Ba2FeNbO6 (barium iron niobate) [P4/mmm] (ε_biax = +0.8% in the (110) plane) was studied in DFT (PBEsol), where its volume equals 13.3 Å³ per atom.